monoclinic Mg3Zn3SSe5 in #8, 1 + 1 superlattice by DFT-r2SCAN => mean electron mass 0.17 m_e
trigonal WMoSe2S2 in #156, 4 + 4 superlattice by PBE+D3(BJ) => mean electron mass 0.63 m_e
rhombohedral LiCuTa2O6 in #155, 1 + 1 superlattice by DFT-PBEsol => mean electron mass 0.61 m_e
rhombohedral LiBiTiSnO6 in #146, 1 + 1 superlattice by DFT-PBEsol => mean electron mass 0.87 m_e
tetragonal CsSc2CAs in #99 by DFT-PBEsol (remark: doubtful) => mean electron mass 2.23 m_e
CuAu-ordered Ga2AsP in #115 by DFT-PBE => mean electron mass 0.05 m_e
AlSbO3 in Pm-3m by PBEsol+D3(BJ) => mean electron mass 0.15 m_e
Mg2Zn2S3Se in Cm, 2 + 2 superlattice by GLLB-SC => mean electron mass 0.24 m_e
BTaO4 in I41/amd by DFT-PBEsol (remark: doubtful) => mean electron mass 3.66 m_e
monoclinic CaMgCd2Cl8 in #11, 2 + 2 superlattice by PBE+D3(BJ) => mean electron mass 0.46 m_e
trigonal HgPbMg2Se4 in #156, 1 + 1 superlattice by DFT-r2SCAN => mean electron mass 0.16 m_e
cubic AlLaO3 by DFT-PBEsol => mean electron mass 0.54 m_e